Simulation summary

TASK on r²SCAN geometries gives SnO2 (P42/mnm) with a substitutional tungsten concentration of 1.1×10²¹ cm⁻³ (4.17% of the tin positions) (neutral dopants in a periodic supercell, undoped r2SCAN lattice parameters, without SOC) (remark: the same calculation in HSE06 missed its lab check; dopant states pin the Fermi level, so the carrier count is an estimate) a theoretical change in the band gap on doping (between the host-like band edges) of 0.112 eV.
HSE06 on r²SCAN geometries gives cubic SiC (3C, F-43m) with 6.25% of the silicon atoms replaced by gallium (3.0×10²¹ cm⁻³) (neutral dopants in a periodic supercell, undoped r2SCAN lattice parameters, without SOC) (remark: this method missed its lab check) a theoretical change in the band gap on doping (between the host-like band edges) of -0.090 eV.
LAK on r²SCAN geometries gives SiGe (space group F-43m) doped with 2.2×10²⁰ cm⁻³ Sb occupying 0.926% of the Si sublattice (ordered alloy, periodically repeated neutral dopants, lattice constants fixed at the undoped r2SCAN values, no SOC) (remark: the same calculation in HSE06 missed its lab check) a theoretical change in the band gap on doping (between the host-like band edges) of -0.011 eV.
LAK on r²SCAN geometries gives ZnO (P63mc) with Ga on 1.39% of the Zn sites (5.9×10²⁰ cm⁻³) (periodic array of neutral dopants, at the undoped r2SCAN lattice, no spin-orbit coupling) (remark: the same calculation in HSE06 missed its lab check) a theoretical change in the band gap on doping (between the host-like band edges) of -0.022 eV.
DFT (r2SCAN) gives InGaZnO4 (R3m) with Ta on 6.25% of the In sites (7.7×10²⁰ cm⁻³) (crystal with Ga and Zn in separate layers, periodic array of neutral dopants, at the undoped r2SCAN lattice, no spin-orbit coupling) (remark: the same calculation in HSE06 missed its lab check) a theoretical change in the band gap on doping (between the host-like band edges) of -0.030 eV.
LAK on r²SCAN geometries predicts that SnO2 (P42/mnm) with a substitutional silicon concentration of 1.7×10²¹ cm⁻³ (6.25% of the tin positions) (neutral dopants in a periodic supercell, undoped r2SCAN lattice parameters, without SOC) (remark: the same calculation in HSE06 missed its lab check) has a theoretical change in the band gap on doping (between the host-like band edges) of -0.285 eV.
DFT (r2SCAN) gives 3C-SiC (F-43m) with Te on 6.25% of the C sites (3.0×10²¹ cm⁻³) (periodic array of neutral dopants, at the undoped r2SCAN lattice, no spin-orbit coupling) (remark: the same calculation in HSE06 missed its lab check) a theoretical change in the band gap on doping (between the host-like band edges) of -0.567 eV.
DFT (r2SCAN) predicts that 4H-SiC (space group P6₃mc) in which Bi replaces 2.78% of the Si atoms (1.3×10²¹ cm⁻³) (periodic supercell, dopant charge state q = 0, k site next to 4 C, undoped r2SCAN cell parameters, site point group 3m, SOC not included) (remark: not checked against measurements; another form is close in energy, and other methods may prefer it; its carriers are neither clearly free nor bound) has a theoretical change in the band gap on doping (between the host-like band edges) of -0.123 eV.
HSE06 on r²SCAN geometries gives SnO2 (P42/mnm) with a substitutional lead concentration of 1.1×10²¹ cm⁻³ (4.17% of the tin positions) (neutral dopants in a periodic supercell, undoped r2SCAN lattice parameters, without SOC) (remark: this method missed its lab check) a theoretical change in the band gap on doping (between the host-like band edges) of -0.111 eV.
TASK on r²SCAN geometries gives Ge (Fd-3m) with As on 0.781% of the Ge sites (3.4×10²⁰ cm⁻³) (periodic array of neutral dopants, at the undoped r2SCAN lattice, no spin-orbit coupling, conduction band edge taken at L) (remark: the same calculation in HSE06 missed its lab check; the band edge that is followed isn't the host's outermost in this method) a theoretical change in the band gap on doping (between the host-like band edges) of -0.026 eV.
TASK on r²SCAN geometries predicts that Bi-doped Si (Fd-3m, 9.2×10²⁰ cm⁻³, 1.85 at.% substitutional Bi) (neutral dopants in a periodic supercell, undoped r2SCAN lattice parameters, without SOC) (remark: the same calculation in HSE06 missed its lab check) has a theoretical change in the band gap on doping (between the host-like band edges) of -0.091 eV.
HSE06 on r²SCAN geometries predicts that Ge:Te (Fd-3m, 3.12 at.% substitutional, N_Te = 1.4×10²¹ cm⁻³) (periodic neutral impurities, r2SCAN lattice of the undoped host, spin-orbit coupling neglected, conduction band minimum taken at the L point) (remark: this method missed its lab check; the band edge that is followed isn't the host's outermost in this method) has a theoretical change in the band gap on doping (between the host-like band edges) of -0.015 eV.
LAK on r²SCAN geometries predicts that Si3Ge (P-4m2) with a substitutional Ga concentration of 3.8×10²⁰/cm³ (1.04% of Si lattice sites) (ordered alloy, periodic array of neutral dopants, site beside 2 Si and 2 Ge, at the undoped r2SCAN lattice, site symmetry mm2, no spin-orbit coupling) (remark: the same calculation in HSE06 missed its lab check; another form is close in energy, and other methods may prefer it) has a theoretical change in the band gap on doping (between the host-like band edges) of -0.056 eV.
LAK on r²SCAN geometries gives cubic SiC (3C, F-43m) with 3.7% of the silicon atoms replaced by antimony (1.8×10²¹ cm⁻³) (neutral dopants in a periodic supercell, undoped r2SCAN lattice parameters, without SOC) (remark: the same calculation in HSE06 missed its lab check) a theoretical change in the band gap on doping (between the host-like band edges) of -0.086 eV.
HSE06 on r²SCAN geometries predicts that SiGe (F-43m) with Al on 3.12% of the Ge sites (7.3×10²⁰ cm⁻³) (ordered alloy, periodic array of neutral dopants, at the undoped r2SCAN lattice, no spin-orbit coupling) (remark: this method missed its lab check) has a theoretical change in the band gap on doping (between the host-like band edges) of -0.071 eV.
TASK on r²SCAN geometries predicts that GaAs (F-43m) with Zn on 3.12% of the Ga sites (6.9×10²⁰ cm⁻³) (periodic array of neutral dopants, at the undoped r2SCAN lattice, no spin-orbit coupling) (remark: the same calculation in HSE06 missed its lab check) has a theoretical change in the band gap on doping (between the host-like band edges) of -0.026 eV.
HSE06 on r²SCAN geometries gives SiGe (space group F-43m) doped with 8.7×10²⁰ cm⁻³ C occupying 3.7% of the Si sublattice (ordered alloy, periodically repeated neutral dopants, lattice constants fixed at the undoped r2SCAN values, no SOC) (remark: this method missed its lab check; other states lie between the host-like edges) a theoretical change in the band gap on doping (between the host-like band edges) of -0.002 eV.
TASK on r²SCAN geometries gives Sb-doped InGaZnO4 (R3m, 6.25% of Zn sites, 7.7×10²⁰ cm⁻³) (periodically doped crystal, Ga and Zn segregated by layer, neutral dopants in a Cs configuration, cell held at the pristine r2SCAN size and shape, no spin-orbit interaction) (remark: the same calculation in HSE06 missed its lab check) a theoretical change in the band gap on doping (between the host-like band edges) of 0.275 eV.
DFT (r2SCAN) predicts that InP (F-43m) with Si on 3.7% of the In sites (7.3×10²⁰ cm⁻³) (periodic array of neutral dopants, at the undoped r2SCAN+rVV10 lattice, no spin-orbit coupling) (remark: the same calculation in HSE06 missed its lab check) has a theoretical change in the band gap on doping (between the host-like band edges) of -0.143 eV.
DFT (r2SCAN) gives Si-doped InGaZnO4 (R3m, 11.1% of Ga sites substituted, 1.4×10²¹ cm⁻³) (Ga/Zn layer-ordered crystal, periodic neutral dopants, pristine r2SCAN cell, no SOC) (remark: the same calculation in HSE06 missed its lab check) a theoretical change in the band gap on doping (between the host-like band edges) of 0.005 eV.
TASK on r²SCAN geometries gives Si-doped Ge (Fd-3m, 3.4×10²⁰ cm⁻³, 0.781 at.% substitutional Si) (periodic neutral impurities, r2SCAN lattice of the undoped host, spin-orbit coupling neglected, conduction band minimum taken at the L point) (remark: the same calculation in HSE06 missed its lab check; other states lie between the host-like edges; the band edge that is followed isn't the host's outermost in this method) a theoretical change in the band gap on doping (between the host-like band edges) of 0.006 eV.
DFT (r2SCAN) predicts that Si:Te (Fd-3m, 3.12 at.% substitutional, N_Te = 1.5×10²¹ cm⁻³) (neutral dopants in a periodic supercell, undoped r2SCAN lattice parameters, without SOC) (remark: the same calculation in HSE06 missed its lab check) has a theoretical change in the band gap on doping (between the host-like band edges) of -0.130 eV.
HSE06 on r²SCAN geometries gives 4H-SiC (space group P6₃mc) in which P replaces 2.08% of the Si atoms (1.0×10²¹ cm⁻³) (periodic supercell, dopant charge state q = 0, k site next to 4 C, undoped r2SCAN cell parameters, site point group 3m, SOC not included) (remark: this method missed its lab check; another form is close in energy, and other methods may prefer it) a theoretical change in the band gap on doping (between the host-like band edges) of -0.028 eV.
DFT (r2SCAN) predicts that Ga-doped Ge (Fd-3m, 3.4×10²⁰ cm⁻³, 0.781 at.% substitutional Ga) (periodic neutral impurities, r2SCAN lattice of the undoped host, spin-orbit coupling neglected, conduction band minimum taken at the L point) (remark: the same calculation in HSE06 missed its lab check; the band edge that is followed isn't the host's outermost in this method) has a theoretical change in the band gap on doping (between the host-like band edges) of -0.021 eV.